Computed values

Task: estimate the r²SCAN on PBEsol geometries result for amorphous CaSi2 (melt-quenched) (remark: a learned potential made the glass).
Answer: rough Ca-derived fraction of the atom-projected DOS at the Fermi level 33 % and rough Si-derived fraction of the atom-projected DOS at the Fermi level 67 %

Task: estimate the r²SCAN on PBEsol geometries result for randomly placed Pd vacancies in Pd2Al3 (P-3m1) (6.0 per 100 lattice sites, or 15% of the Pd sites).
Answer: estimated relative weight of Al states in the Fermi-level PDOS 27 % and estimated relative weight of Pd states in the Fermi-level PDOS 73 %